r2SCAN+U+rVV10 gives Ge2WF8 (space group P-1, No. 2) a vibrational contribution to the free energy at 50 K of 46 meV/atom, a vibrational contribution to the free energy at 100 K of 42 meV/atom, a vibrational contribution to the free energy at 200 K of 25 meV/atom, a vibrational contribution to the free energy at 298 K of -1 meV/atom, a vibrational contribution to the free energy at 600 K of -121 meV/atom and a vibrational contribution to the free energy at 1000 K of -337 meV/atom. r2SCAN+rVV10 predicts that La3AlS6 (space group Cmc2_1, No. 36) has a vibrational contribution to the free energy at 50 K of 37 meV/atom, a vibrational contribution to the free energy at 100 K of 34 meV/atom, a vibrational contribution to the free energy at 200 K of 17 meV/atom, a vibrational contribution to the free energy at 298 K of -10 meV/atom, a vibrational contribution to the free energy at 600 K of -135 meV/atom and a vibrational contribution to the free energy at 1000 K of -359 meV/atom. r2SCAN+rVV10 predicts that RbCuThS3 (space group Cmcm, No. 63) has a vibrational contribution to the free energy at 50 K of 30 meV/atom, a vibrational contribution to the free energy at 100 K of 25 meV/atom, a vibrational contribution to the free energy at 200 K of 3 meV/atom, a vibrational contribution to the free energy at 298 K of -29 meV/atom, a vibrational contribution to the free energy at 600 K of -170 meV/atom and a vibrational contribution to the free energy at 1000 K of -417 meV/atom. DFT-r2SCAN gives BaMnH9 (space group P6_3/mmc, No. 194) a vibrational contribution to the free energy at 50 K of 175 meV/atom, a vibrational contribution to the free energy at 100 K of 173 meV/atom, a vibrational contribution to the free energy at 200 K of 167 meV/atom, a vibrational contribution to the free energy at 298 K of 156 meV/atom, a vibrational contribution to the free energy at 600 K of 102 meV/atom and a vibrational contribution to the free energy at 1000 K of -9 meV/atom. r2SCAN+rVV10 gives matlockite-type barium fluoroiodide a vibrational contribution to the free energy at 50 K of 22 meV/atom, a vibrational contribution to the free energy at 100 K of 16 meV/atom, a vibrational contribution to the free energy at 200 K of -11 meV/atom, a vibrational contribution to the free energy at 298 K of -49 meV/atom, a vibrational contribution to the free energy at 600 K of -209 meV/atom and a vibrational contribution to the free energy at 1000 K of -481 meV/atom. DFT-r2SCAN gives potassium tetrahydridozincate (space group Pnma, No. 62) a vibrational contribution to the free energy at 50 K of 102 meV/atom, a vibrational contribution to the free energy at 100 K of 100 meV/atom, a vibrational contribution to the free energy at 200 K of 87 meV/atom, a vibrational contribution to the free energy at 298 K of 67 meV/atom, a vibrational contribution to the free energy at 600 K of -22 meV/atom and a vibrational contribution to the free energy at 1000 K of -190 meV/atom. DFT-r2SCAN gives ordered Cd0.5Zn0.5S (space group Pmc2_1, No. 26) a vibrational contribution to the free energy at 50 K of 35 meV/atom, a vibrational contribution to the free energy at 100 K of 31 meV/atom, a vibrational contribution to the free energy at 200 K of 12 meV/atom, a vibrational contribution to the free energy at 298 K of -18 meV/atom, a vibrational contribution to the free energy at 600 K of -149 meV/atom and a vibrational contribution to the free energy at 1000 K of -382 meV/atom. DFT-r2SCAN gives Fe5Ni2 (space group I4/mmm, No. 139) a vibrational contribution to the free energy at 50 K of 39 meV/atom, a vibrational contribution to the free energy at 100 K of 37 meV/atom, a vibrational contribution to the free energy at 200 K of 23 meV/atom, a vibrational contribution to the free energy at 298 K of 0.0 meV/atom, a vibrational contribution to the free energy at 600 K of -115 meV/atom and a vibrational contribution to the free energy at 1000 K of -325 meV/atom. DFT-r2SCAN gives Ba5Y8Zn4O21 (space group I4/m, No. 87) a vibrational contribution to the free energy at 50 K of 51 meV/atom, a vibrational contribution to the free energy at 100 K of 49 meV/atom, a vibrational contribution to the free energy at 200 K of 38 meV/atom, a vibrational contribution to the free energy at 298 K of 17 meV/atom, a vibrational contribution to the free energy at 600 K of -85 meV/atom and a vibrational contribution to the free energy at 1000 K of -278 meV/atom. r2SCAN+rVV10 predicts that Cu(NH3)2Br (space group C2/c, No. 15) has a vibrational contribution to the free energy at 50 K of 215 meV/atom, a vibrational contribution to the free energy at 100 K of 212 meV/atom, a vibrational contribution to the free energy at 200 K of 202 meV/atom, a vibrational contribution to the free energy at 298 K of 186 meV/atom, a vibrational contribution to the free energy at 600 K of 115 meV/atom and a vibrational contribution to the free energy at 1000 K of -17 meV/atom. DFT-r2SCAN predicts that G-phase V6Ni16Si7 has a vibrational contribution to the free energy at 50 K of 45 meV/atom, a vibrational contribution to the free energy at 100 K of 43 meV/atom, a vibrational contribution to the free energy at 200 K of 31 meV/atom, a vibrational contribution to the free energy at 298 K of 10 meV/atom, a vibrational contribution to the free energy at 600 K of -96 meV/atom and a vibrational contribution to the free energy at 1000 K of -295 meV/atom. DFT-r2SCAN gives Li4Al3Si3O12Cl (space group P-43n, No. 218) a vibrational contribution to the free energy at 50 K of 89 meV/atom, a vibrational contribution to the free energy at 100 K of 88 meV/atom, a vibrational contribution to the free energy at 200 K of 82 meV/atom, a vibrational contribution to the free energy at 298 K of 70 meV/atom, a vibrational contribution to the free energy at 600 K of 1 meV/atom and a vibrational contribution to the free energy at 1000 K of -143 meV/atom. r2SCAN+rVV10 predicts that Rb3K3SrI8 (space group R-3m, No. 166) has a vibrational contribution to the free energy at 50 K of 11 meV/atom, a vibrational contribution to the free energy at 100 K of -1 meV/atom, a vibrational contribution to the free energy at 200 K of -39 meV/atom, a vibrational contribution to the free energy at 298 K of -90 meV/atom, a vibrational contribution to the free energy at 600 K of -290 meV/atom and a vibrational contribution to the free energy at 1000 K of -616 meV/atom. DFT-r2SCAN gives Ag2MnCr2S6 (space group C2/m, No. 12) a vibrational contribution to the free energy at 50 K of 41 meV/atom, a vibrational contribution to the free energy at 100 K of 38 meV/atom, a vibrational contribution to the free energy at 200 K of 21 meV/atom, a vibrational contribution to the free energy at 298 K of -5 meV/atom, a vibrational contribution to the free energy at 600 K of -125 meV/atom and a vibrational contribution to the free energy at 1000 K of -342 meV/atom. DFT-r2SCAN gives SmRh4B4 (space group P4_2/nmc, No. 137) a vibrational contribution to the free energy at 50 K of 53 meV/atom, a vibrational contribution to the free energy at 100 K of 51 meV/atom, a vibrational contribution to the free energy at 200 K of 38 meV/atom, a vibrational contribution to the free energy at 298 K of 17 meV/atom, a vibrational contribution to the free energy at 600 K of -87 meV/atom and a vibrational contribution to the free energy at 1000 K of -281 meV/atom. r2SCAN+U gives Sr3YFeO6 (space group R-3c) a vibrational contribution to the free energy at 50 K of 51 meV/atom, a vibrational contribution to the free energy at 100 K of 49 meV/atom, a vibrational contribution to the free energy at 200 K of 38 meV/atom, a vibrational contribution to the free energy at 298 K of 18 meV/atom, a vibrational contribution to the free energy at 600 K of -83 meV/atom and a vibrational contribution to the free energy at 1000 K of -273 meV/atom. r2SCAN+U predicts that 6H hexagonal perovskite Ba3Cr2MoO9 has a vibrational contribution to the free energy at 50 K of 61 meV/atom, a vibrational contribution to the free energy at 100 K of 60 meV/atom, a vibrational contribution to the free energy at 200 K of 50 meV/atom, a vibrational contribution to the free energy at 298 K of 32 meV/atom, a vibrational contribution to the free energy at 600 K of -60 meV/atom and a vibrational contribution to the free energy at 1000 K of -237 meV/atom.